When La2HfSn2 in Immm, no. 71 is calculated with DFT-PBEsol, the E_form is -0.56 eV per atom.

We ran hybrid DFT (HSE06) on Hf4C3Se in Cmmm, no. 65 (remark: doubtful: it includes the strain energy of another functional's geometry) and found that its E_form is -1.00 eV per atom.

We ran DFT (LDA) on Y4SiGeSe2 in Cmmm, no. 65 and found that its DOS within ~0.2 eV of E_F is 0.208 states/eV per atom.

We ran PET-OMAD-S (machine-learned potential) on Ta3NbW2C3 in P3m1 (P3m1 order with 12% unlike pairs) and found that its elastic Debye temperature θ_D is 381.9 K.

When ScSiSe3 in Cmc21, no. 36 is calculated with MS-B86bl, the DOS within ~0.2 eV of E_F is 0.188 states/eV per atom.

When Rh7Sn3 in C2/m, no. 12 (-1.5% [010] uniaxial strain) is calculated with MACE-MPA-0 (machine-learned potential), the strain energy is 1.489 meV per atom and the applied uniaxial stress (σ > 0 for tension) is -1.985 GPa.

When ZrSiC2 in P3m1, no. 156 (under biaxial strain of +0.75% in the (0001) plane) is calculated with rVV10, the computed energy band gap is 0.48 eV.

When CsNaOsO4 in I-4, no. 82 (+2% [001] uniaxial strain) is calculated with hybrid DFT (HSE06), the average strain perpendicular to the loading direction is -0.646 %.

When Sn2CdO3 in P21/m is calculated with rev-vdW-DF2 (remark: doubtful: two programs disagree under rev-vdW-DF2), the average volume per atom is 17.8 Å3/atom.

When NbWMoS6 in P3m1, no. 156 (-1.5% [11-20] uniaxial strain) is calculated with rVV10, the DOS within ~0.2 eV of E_F is 0.312 states/eV per atom, the strain energy is 2.460 meV per atom and the applied uniaxial stress (σ > 0 for tension) is -2.832 GPa.

We ran r2SCAN+rVV10 on Y4Ni2ZnGa in R-3m and found that its average volume per atom is 20.7 Å3/atom.

We ran hybrid DFT (HSE06) on Ga2AlN2P in P63mc (-1.5% uniaxial strain along [1-100]) and found that its computed energy band gap is 0.00 eV.

When Na2TlSbO4 in I-42m, no. 121 is calculated with DSH, the computed energy band gap is 4.83 eV.

When ZrPb in Cmcm, no. 63 is calculated with hybrid DFT (HSE06), the DOS within ~0.2 eV of E_F is 0.412 states/eV per atom and the mean Fermi velocity ⟨v_F⟩ is 3.695 10⁵ m/s.

We ran DFT (r2SCAN) on Pt8Al in I4/mmm (-2% uniaxial strain along [001]) and found that its average volume per atom is 15.0 Å3/atom.

In the lab, PbSnS2 (Pnma) shows an optical gap of 1.05 eV. We ran HISS on PbSnS2 in Amm2, no. 38 and found that its computed energy band gap is 1.20 eV.